[r²SCAN+rVV10] Al2HfNb2 (P4/mbm), germanium replacing aluminum, 1 of 12 replaced: energy of substitution = -1.02 eV
[r2SCAN meta-GGA] Sc2In2GaN5 (R3m), C substituting for N (next to 6 Sc), 6.67% C: cell parameter a = 3.211 angstrom, lattice constant c = 39.10 angstrom, doped-site bond distance d_avg, averaged over the 6 nearest neighbours = 2.284 angstrom, ΔV/V (per-atom volumes) = 0.851 %
[r²SCAN+D4] Bi2Sb4SeTe8 (P3m1), neutral bismuth-on-antimony antisite defect (site 2 of 4), 45 atoms per supercell, pure elements as reference (remark: doubtful: it includes the strain energy of another functional's geometry): formation enthalpy = -0.45 eV
[r2SCAN meta-GGA] Cl6CsSb (R-3), neutral chlorine vacancy defect, calculated in a cell of 32 atoms: total spin moment per cell = 1.001 μ_B, largest single-site spin moment (m_max) = 0.207 μ_B
[HISS] Hg4Se2Te3Zn (11-20) surface (R3m), 8.9 Å thick layer: calculated smallest direct gap = 1.679 eV
[r²SCAN+SOC] Al2C4Ta5W (P-3m1), neutral tungsten vacancy defect, calculated in a cell of 48 atoms: electronic density of states near the Fermi level (within about 0.4 eV) = 0.248 states/eV per atom
[GGA-PBEsol] Ir9PtW2 (P4/mmm), neutral tungsten-on-iridium antisite defect (site 3 of 4), calculated in a cell of 48 atoms: electronic density of states near the Fermi level (within about 0.4 eV) = 0.693 states/eV per atom
[OFR2] CIn5N5Sc (P1), well-separated dopants (remark: doubtful: it includes the strain energy of another functional's geometry): E(pair) − E(isolated defects) = -0.644 eV